Calculated properties

Li<sub>5</sub>NiOF<sub>5</sub> (P4/mmm); PBE+U; volume: 8.6 Å³/atom
W<sub>2</sub>O<sub>3</sub>S<sub>3</sub> (Cmmm); r²SCAN (remark: doubtful: it includes the strain energy of another functional's geometry); formation energy: -1.14 eV/atom
MgTiO<sub>3</sub> (R-3c); PBEsol; hole mass (harmonic mean over directions): 0.637 m_e
ReSeTe (P-6m2), on the lattice of WSeTe; rev-vdW-DF2; mean distance to the nearest neighbour: 2.625 Å; mean distance from the Re site to its 6 nearest neighbours: 2.625 Å
Cs2PbSnCl6 (P4/m); PBEsol; lattice constant a: 7.731 Å; lattice constant c: 5.622 Å; density: 3.976 g/cm³; mean distance to the nearest neighbour: 2.933 Å; shortest distance from Cl to its first shell of neighbours: 2.769 Å; longest distance from Cl to its first shell of neighbours: 2.831 Å
Cs<sub>3</sub>Bi (Fm-3m), at 2 GPa; r²SCAN; hole mass (harmonic mean over directions): 0.650 m_e
Ge<sub>3</sub>Si<sub>3</sub>N<sub>8</sub> (R3); mBJ; computed band gap: 3.94 eV
IrCu<sub>2</sub>Al<sub>3</sub> (Fmm2); r²SCAN; lattice constant a: 4.611 Å; lattice constant b: 8.294 Å; lattice constant c: 8.594 Å; density: 8.089 g/cm³; mean distance to the nearest neighbour: 2.416 Å
6H-ZnS, -4.5% biaxial strain in the (0001) plane; PBE; mean electron effective mass: 0.18 m_e; vs observed: unstrained ZnS (phase not stated): electron mass = 0.28 m_e (300 K)
Al<sub>6</sub>As<sub>5</sub>Sb (Cm); GFN1-xTB (tight binding) (remark: without LO-TO splitting); highest zone-center phonon frequency: 377 cm-1
HgSn<sub>2</sub> (Fm-3m); r²SCAN (remark: doubtful); density of states within about 0.2 eV of the Fermi level: 0.325 states/eV per atom; mean Fermi velocity: 7.271 10⁵ m/s
Co<sub>2</sub>BeGa (Fm-3m); MACE-MPA-0 (machine-learned potential); volume: 10.4 Å³/atom
Ta<sub>2</sub>Te (P-3m1); PBE; density of states within about 0.2 eV of the Fermi level: 0.817 states/eV per atom
SiGe<sub>5</sub> (I-4m2), at 3 GPa; PBEsol; change in volume: -3.676 %
CuIn<sub>2</sub>Al<sub>3</sub>O<sub>8</sub> (Cm); MACE-MPA-0 (machine-learned potential); formation energy: -2.27 eV/atom
FeBi<sub>2</sub>Se<sub>4</sub>, 2D sheet, +6% biaxial strain in its plane; revPBE; density of states within about 0.2 eV of the Fermi level: 0.572 states/eV per atom; spin polarisation near the Fermi level: -86.35 %; largest spin moment on one atom: 3.325 μB